We ran rev-vdW-DF2 on monoclinic TiSeS2 (P21/m, monoclinic) and found that its cell volume per atom is 19 Å3/atom.
We ran r2SCAN+rVV10 on trigonal Ga2TaO3 (P-31m, trigonal) and found that its bulk modulus K is 94 GPa.
We ran r2SCAN+U on Cu2ThO4 (I41/a) and found that its magnetic moment is 0.0 μB per atom.
When tetragonal Nb2MoTc2 (P4mm, tetragonal) is calculated with DFT (r2SCAN), the formation energy per atom is -0.3 eV/atom.
We ran DFT (r2SCAN) on RbIrNbO6 (Cm) and found that its bulk modulus K is 102 GPa.
We ran optB86b-vdW on Sn2As3 (R-3m) and found that its cell volume per atom is 24 Å3/atom.
When orthorhombic Sb2O3F3 (Amm2, orthorhombic) is calculated with r2SCAN+rVV10, the mass density is 4.11 g/cm³, the signed distance to the hull of all other phases (positive above) is 229 meV per atom, the cohesive energy is 3.85 eV/atom and the N(EF) is 0.13 per eV per atom.
When Sr4Sb2Se (I-42d) (carriers: both) is calculated with HSE06 with spin-orbit coupling where it matters, the conduction-band effective mass is 0.35 mₑ.
We ran hybrid DFT (HSE06) on rhombohedral NaLuMg6S8 (R3m, rhombohedral) and found that its cell volume per atom is 23 Å3/atom.
We ran r2SCAN+rVV10 on GaSiTe (R-3m) and found that its mass density is 4.69 g/cm³, its signed distance to the hull of all other phases (positive above) is 25 meV per atom and its cohesive energy is 3.70 eV/atom.
When trigonal Rb2Na2Sn2Sb2BrCl (P-3m1, trigonal) is calculated with r2SCAN+rVV10, the LTC in the direction of easiest heat flow at 300 K from the phonon Boltzmann equation at the r2SCAN level is 1.35 W/m·K.
We ran DFT (r2SCAN) on cubic Rh4Be3Al (Im-3m, cubic) and found that its bulk modulus K is 220 GPa.
We ran DFT (r2SCAN) on the cubic BaLa2O4 (311) surface (Fd-3m, cubic) and found that its surface formation energy is 0.8 J/m^2.
When orthorhombic Er7Ir2Se2 (Imm2, orthorhombic) is calculated with DFT (r2SCAN), the cell volume per atom is 24 Å3/atom.
We ran DFT (r2SCAN) on Ta2GaC MAX phase and found that its shear modulus is 121 GPa and its Young's modulus is 306 GPa.
When hexagonal CaZnMo3O8 (P63mc, hexagonal) (temperature: 300) is calculated with Boltzmann equation in PET-MAD, on a structure that the potential relaxed and DFT didn't, the isotropic average of the lattice thermal conductivity κl at 300 K from MLP-based BTE calculations is 9.72 W/m·K, the highest principal lattice thermal conductivity at 300 K from the Peierls–Boltzmann equation with a machine-learned force field is 11.07 W/m·K, the MLIP-BTE phonon thermal conductivity at 300 K, minimised over all directions is 7.02 W/m·K, the ratio of largest to smallest principal lattice thermal conductivity at 300 K from the phonon Boltzmann equation with a machine-learnt potential is 1.58, the average lattice thermal conductivity without isotope scattering at 300 K from the Boltzmann transport equation with a machine-learned interatomic potential is 9.95 W/m·K and the phonon ⟨Γ/ω⟩ at 300 K (MLIP, BTE) is 1.20 %.
When the hexagonal BaNi3Ge2 (11-20) surface (P63/mmc, hexagonal) (treated as non-magnetic) is calculated with DFT (r2SCAN), the E_vac − EF is 3.2 eV.
We ran DFT (r2SCAN) on tetragonal ScRh2In (P4/mmm, tetragonal) (spin-orbit: if heavy) and found that its ρ(300 K) for 8 nm × 8 nm wire (r2SCAN, SOC-corrected where applicable) is 41.2 micro-ohm cm.
When orthorhombic Ga5As5H5IBr4 (Pmn21, orthorhombic) is calculated with r2SCAN+rVV10, the cell volume per atom is 23 Å3/atom.
We ran r2SCAN+rVV10 on Rb2PbGe (C2) (temperature: 300) and found that its LTC in the direction of easiest heat flow at 300 K from the phonon Boltzmann equation at the r2SCAN level is 0.27 W/m·K, its κL (avg., isotopically pure, 300 K, r2SCAN-BTE) is 0.24 W/m·K, its four-phonon contribution to the total scattering rate of heat-carrying phonons at 300 K (BTE, r2SCAN) is 15.6 %, its r2SCAN BTE mean free path Λ50 at 50% thermal conductivity accumulation at 300 K is 16.5 nm, its a-axis lattice thermal conductivity at 300 K (r2SCAN, phonon BTE) is 0.23 W/m·K and its r2SCAN lattice thermal conductivity κL in the b direction at 300 K from the phonon Boltzmann equation is 0.23 W/m·K.
When orthorhombic Nd3CuO (Cmcm, orthorhombic) is calculated with DFT (r2SCAN) (remark: 4f moments left out), the maximum magnetic moment on an individual atom is 0.03 μB, the saturation magnetization is 0.03 T and the absolute DOS spin polarization at EF is 2 %.
When orthorhombic MgGe2O5 (Pnma, orthorhombic) is calculated with DFT (r2SCAN), the mass density is 4.36 g/cm³, the signed distance to the hull of all other phases (positive above) is 71 meV per atom and the cohesive energy is 5.04 eV/atom.
When rhombohedral YCo4Sn3Sb9 (R3, rhombohedral) is calculated with r2SCAN+rVV10, the bulk modulus K is 94 GPa.
We ran optB86b-vdW on rhombohedral LaBi2Te4I (R3m, rhombohedral) and found that its cell volume per atom is 37 Å3/atom.